First-principles data

Formula, Symmetry, Case, Method, Remark, Result
hexagonal molybdenum monocarbide, "P-6m2, No. 187", "Si diffusing by the vacancy mechanism, on Mo's site, paired with a vacancy of Mo", HSE06 on r2SCAN geometries, not checked against measurements; a hybrid on so coarse a k-mesh is unreliable in a metal; activation energies built on it missed their lab check, migration barrier (within the (001) plane) 2.52 eV
OH-terminated β-Ga2O3(010) with 5.8 terminal and 5.8 bridging hydroxyls per nm², -, "F atom (in F6Mo; bonded to Mo, and to Ga of the surface; accepting an H bond from O; one of 2 alike) of reacted MoF6 (split into F5MoO (with O from the slab, on Ga) and F (on Ga)), coverage 0.73 per nm²", r2SCAN ΔSCF on r2SCAN+rVV10 geometries, not checked against measurements; other products may be lower, core-level F 1s binding-energy shift (relative to F bonded to Mo in gaseous MoF6) -3.45 eV; initial-state part of the F 1s shift (relative to F bonded to Mo in gaseous MoF6) -2.58 eV; final-state (screening) part of the F 1s shift (relative to F bonded to Mo in gaseous MoF6) -0.87 eV
"layered hexagonal (held flat) AlN with Mg on 25% of the cation sites and Hf on 25% of the cation sites, with the dopants filling adjacent basal planes in turn", -, "stress-free, Al24Mg12Hf12N48 cell", r²SCAN, not checked against measurements, energy relative to the wurtzite phase 21.3 meV per formula unit
p(2×2) asymmetric-dimer phase of clean Si0.5Ge0.5(100), -, "C atom (in CH3; bonded to 3 H, and to Si of the surface) of reacted AlMe2(OiPr) (split into C4H10AlO (on Ge and Si) and CH3 (on Si)), coverage 0.82 per nm²", r2SCAN on r2SCAN+rVV10 geometries, one random arrangement of the alloy; other products may be lower, "Bader charge of C (ground state) -0.70 e; Bader charge of C (with the core hole, counting its charge) -1.39 e; adsorbate's gain of Bader electrons with the core hole (which overstates the charge transfer) 0.25"
Ga replacing As near the interface between an Al2O3 overlayer and cation-terminated In0.5Ga0.5As(001), -, "0.7 Å into the In0.5Ga0.5As from interface 2, the lower cation-terminated (001) face of In0.5Ga0.5As against Al2O3, at a site bonded to 2 Ga + 2 In", r²SCAN, one site in one model; a metastable level in HSE06; includes a wider rearrangement of the stack; the defect moves or rebonds away from this site; not converged with the cell's size; the same calculation in HSE06 missed its lab check, transition level above valence band of In0.5Ga0.5As (+1/0) 0.11 eV
one sulfur atom incorporated on the silicon sublattice of TiSi at 3.4 Å below the Si/Ti-terminated (210) face, -, axes b < c < a, RPBE on rescaled rev-vdW-DF2 geometries, the same calculation in rev-vdW-DF2 missed its lab check on pure metals, "substitution energy (S taken from gaseous H2S minus H2, Si returned to solid Si) 0.65 eV; segregation energy (from the like site 5.0 Å deep, negative if this site is favored) -0.08 eV"
4H-silicon carbide, -, "C antisite on the Si site complexed with S replacing C, 4H polytype, charge +1, Cs symmetry, atom: the defect's C, with 3 C as neighbours", r²SCAN, -, "on-site force constant (stiffest axis, with all other atoms held) 27.1 eV/Å²; on-site force constant (middle axis, with all other atoms held) 25.8 eV/Å²; on-site force constant (softest axis, with all other atoms held) 9.94 eV/Å²"
otherwise clean InN(11-20) surface, -, "reaction H2(g) + Cl* → H* + HCl(g) (exchange with a surface group; the molecule's H atom bonds to the surface group's Cl atom, and the rest of the molecule stays on the surface) at a surface In atom, a neighbouring N bears H, 1.40 nm² cell", rev-vdW-DF2//r2SCAN+rVV10, not checked against measurements; the saddle covers only part of the step, "activation barrier (from the adsorbed state) 0.69 eV; transition-state energy (relative to the separated reactants) 0.59 eV; overall barrier (largest rise from any state to a later one, desorption included) 1.28 eV"
"IrCl3* → IrCl2* + Cl* elementary reaction on Si-terminated IrSi ((011) facet, axes b < a < c) with an H precoverage of 12.7 per nm²", -, 1.57 nm² cell, harmonic transition-state theory on RPBE//rev-vdW-DF2, "the barrier may be too high, as the path starts above the reactants' lowest state; no saddle, and the path may rise further; may be too fast, as any rise to the separated fragments isn't counted", "log10 of the reaction probability per collision from the gas (300 °C, if the layer doesn't block it) 0.0"
2H-MoS2 (space group P63/mmc) with Ru replacing 4.17% of the Mo atoms (7.7×10²⁰ cm⁻³), -, "bulk layered crystal, periodic array of neutral dopants, at the undoped r2SCAN+rVV10 lattice, site symmetry mm2, no spin-orbit coupling", TASK on r2SCAN+rVV10 geometries, "not checked against measurements; another form is close in energy, and other methods may prefer it", shift on doping of the lowest level into which the conduction band edge splits -0.250 eV; spectral weight of the lowest level into which the conduction band edge splits 10 %; shift on doping of the second-lowest level into which the conduction band edge splits 0.017 eV; spectral weight of the second-lowest level into which the conduction band edge splits 65 %
bare Ru(0001), -, "C atom (bonded to H, 2 C and Hf; C-C 1.43 to 1.46 Å, C-Hf 2.38 Å) of intact adsorbed Hf(MeCp)2Me(OMe), coverage 0.63 per nm²", RPBE ΔSCF on r2SCAN+rVV10 geometries, "its lab check passed, but had no case like this; partly dissociated, with a bond stretched by over 18%; at best metastable, as a reacted form is lower", "core-level C 1s binding energy (from the Fermi level, calibrated to one measured line) 283.95 eV"
amorphous gallium zinc oxide with an atomic Ga:Zn ratio of 1:5, -, "Zn atom (bonded to 5 O at 1.98 to 2.16 Å), defect-free, quenched sample 5", r²SCAN, such values missed their lab check; a learned potential made the glass, quadrupole coupling C_Q of ⁶⁷Zn 28.3 MHz; field-gradient asymmetry η 0.03
GeO2 in non-crystalline form, -, "one triplet O2 molecule, at one cell's bottleneck, in a ring of 7 Ge and 7 O atoms, centred 2.24 Å from the nearest atom of the undisturbed glass, closest contact O to O 2.53 Å, at the transition state", r2SCAN+rVV10, a learned potential made the glass; the search can miss sites where the gas takes an electron or reacts, Bader charge of the molecule -0.05 e; share of the free molecule's spin that stays on it 0.98; bond length in the molecule 1.227 Å; largest displacement of an atom of the glass 0.48 Å; strain energy of the glass 0.27 eV
Ti diffusion along the Σ19 (331)[1-10] symmetric tilt grain boundary in fcc Al, -, -, RPBE, the same calculation in r2SCAN missed its lab check, segregation energy from its most stable site in bulk Al (negative if bound) -0.03 eV
Al vacancy near the pseudomorphic Al0.5Ga0.5N/GaN(0001) interface, -, "1.0 Å into the Al0.5Ga0.5N from interface 2, the N face, (000-1), of GaN against Al0.5Ga0.5N, at a site bonded to 4 N", r²SCAN, one site in one model; a broken-symmetry spin state; the same calculation in HSE06 missed its lab check, effective correlation energy U (charge 0) 0.89 eV
O diffusion along the coincidence interface of Ru(0001) with Ta-terminated WC-type TaN(0001), -, "matched at 16:13 surface cells, rotated by 13.9°, TaN strained by 2.2% and 2.2%", GGA-PBEsol, the same calculation in r2SCAN missed its lab check; an idealized interface, segregation energy from its most stable site in bulk Ru (negative if bound) -3.81 eV
a-InGaZnO (In:Ga:Zn = 2:3:1), -, "In atom (bonded to 6 O at 2.17 to 2.28 Å), defect-free, quenched sample 8", HSE06 on r2SCAN geometries, "such values missed their lab check, which had only other elements; a learned potential made the glass; the sign means little, as η is near 1", quadrupole coupling C_Q of ¹¹⁵In 89 MHz
"NH2/NH-terminated β-Si3N4(0001) (6.0 and 6.0 nm⁻², respectively)", -, "reaction N-Si(SiCl3)Cl2* + NH2 → N-Si(SiCl3)Cl(NH2)* + Cl (ligand's substitution by a radical; following N-H* + Si2Cl6 → N-Si(SiCl3)Cl2* + HCl; the grafted Si is bonded to one NH of the surface; SiCl3 = trichlorosilyl), 1.50 nm² cell", r2SCAN+rVV10, -, length of the new Si-N bond in the product 1.70 Å
EtOH adsorbed on bare Ag(111), -, "coverage 0.87 per nm², intact", r2SCAN+rVV10, -, shortest bond from adsorbate O to surface Ag 2.52 Å; largest change in C-O bond length on adsorption 0.014 Å
shorted metal-ferroelectric-metal structure of Pca2_1 Hf0.5Zr0.5O2(001) with O-terminated RuO2(100) as top and bottom electrodes, -, "8 cation planes thick, ordered alloy, rutile RuO2 strained to fit the film, abrupt single-domain model, polarization counted from cubic fluorite, with 1/2 H added for each outermost cation at its top interface, polarized toward the top interface", LDA on r2SCAN+rVV10 geometries, not checked against measurements; an electrode reconstructed; an energy is sensitive to spin; the reference film became distorted at an interface; includes any change in the interface's reconstruction, "energy change from the stoichiometric interface (relative to H2 at 0 K, uncorrected) -0.92 eV per H added"
surface reaction HCOOH_ads → COOH_ads + H_ads on Mo(321) with 1.2 × 10¹⁴ cm⁻² of preadsorbed C6H6, -, 1.67 nm² cell, rev-vdW-DF2, this method missed its lab check on clean surfaces' barriers; the clean surface's cell may differ in width, "energy of the transition state less that on the clean surface, both relative to the gas -0.07 eV"
Zn4SeS3, P-43m, "Li on Zn's site, an ordered alloy", r²SCAN, -, "distance from the Li atom to its nearest neighbour, S (charge 0) 2.35 Å; displacement of the Li atom from the lattice site (charge 0) 0.14 Å"
"C2H6 adsorbed on GaN(0001), with NH2 on three in four of the top Ga atoms and NH3 on the rest", -, "coverage 0.95 per nm², intact", r2SCAN+rVV10, the slab has an unscreened polarization field, deformation energy of the surface 0.00 eV; deformation energy of the adsorbate 0.00 eV; interaction energy of the deformed adsorbate and surface -0.21 eV; nonlocal dispersion term of the adsorption energy -0.14 eV
hexagonal tungsten carbide, "P-6m2, No. 187", "(01-12) cleavage, WC-type structure, cut between atomic planes 0.41 Å apart, with C outermost on one side and W on the other", r²SCAN, not checked against measurements; r2SCAN probably overstates the clean faces' magnetism, "relaxed work of separation (both faces together, in the 1×1 cell) 8.49 J/m²; rigid work of separation (both faces together, unrelaxed) 10.73 J/m²; peak traction (in rigid separation) 83.3 GPa; opening at the peak traction 0.53 Å; rigid work of separation per broken bond 1.88 eV"
Al3Sc, Pm-3m, "Y on Sc's site, rich limits set by the pure elements or spontaneous vacancies, ignoring other compounds", PBEsol on r2SCAN geometries, not checked against measurements, "solution energy (Al-rich, Y from bulk Y) -1.66 eV; solution energy (Sc-rich, Y from bulk Y) 0.23 eV"
bare hexagonal La2O3(0001), -, "ordered monolayer of the phosphonic acid C12H27O3P (R-PO(OH)2 → RPO3H* + H*, R = dodecyl, H* on a surface anion), 3.74 molecules per nm², 2 per cell", BEEF-vdW on rev-vdW-DF2 geometries, "this kind of calculation missed its lab check; such changes were mostly too negative; protons moved, so the layer isn't quite the equation's product; includes a rearrangement of the surface", "change in work function on coating (the step in the vacuum level, with no band bending) -0.10 eV"
near-interface V_Ga-H defect at Si3N4 on the polar faces of Al0.25Ga0.75N, -, "3.2 Å into the Al0.25Ga0.75N from interface 1, the metal face, (0001), of Al0.25Ga0.75N against Si3N4", HISS, one site in one model; not checked against measurements, passivation reaction energy (negative if exothermic) exchanging atoms with H2 molecules (Fermi level at mid-gap of Al0.25Ga0.75N) -2.77 eV
decomposition of SiH2Cl2* to SiH2Cl* + Cl* over silicon-terminated TaSi2(10-12) with preadsorbed tantalum (17.7 atoms/nm²), -, 1.53 nm² cell, rev-vdW-DF2, the layer has a lower arrangement that the search missed; the surface itself rearranges; further bonds break past the saddle, Si-Cl distance in the transition state (breaking bond) 2.60 Å; magnitude of the transition state's imaginary frequency (rigid slab) 74 cm-1; net Bader charge on the adsorbate in the transition state -1.40 e; zero-point correction to the forward barrier -0.03 eV
Zn2SnO4 (P4122) with Ti on 6.25% of the Zn sites (1.5×10²¹ cm⁻³), -, "periodic array of neutral dopants, site beside 6 O, at the undoped r2SCAN lattice, site symmetry 2, no spin-orbit coupling", HSE06 on r2SCAN geometries, not checked against measurements, shift of the valence band edge on doping (aligned at the host's cores) -0.090 eV; spectral weight kept by the valence band edge 86 %; share of the valence band edge on Ti 0.2 %; shift of the conduction band edge on doping (aligned at the host's cores) -0.147 eV; spectral weight kept by the conduction band edge 97 %; share of the conduction band edge on Ti 1.6 %
clean Pt(111) surface, -, "C atom (in C2H6In; bonded to 3 H and In; one of 2 alike) of the adsorbed product of the step InMe3 → InMe2* + Me*, coverage 0.94 per nm²", PBEsol ΔSCF on r2SCAN+rVV10 geometries, "its lab check passed, but had no case like this; the program warned about the relaxation's electronic state; the product may have lower forms", "core-level C 1s binding energy (from the Fermi level, calibrated to one measured line) 282.59 eV"
reaction Co(CH3C(O)CC(CH3)O)* → Co* + CH3C(O)CC(CH3)O* on Co/Si-terminated CoSi2(110), -, -, rev-vdW-DF2, "the barrier may be too low, as DFT didn't follow the whole path", Co-C distance in the transition state (breaking bond) 2.70 Å; magnitude of the transition state's imaginary frequency (rigid slab) 10 cm-1; net Bader charge on the adsorbate in the transition state -1.59 e; zero-point correction to the forward barrier 0.02 eV
gas-phase dissociation NbCl5(py)⁺ → NbCl5 + pyridine⁺, -, py: pyridine, ωB97M-V//ωB97X-D3(BJ), not checked against measurements, dissociation energy at 0 K 0.87 eV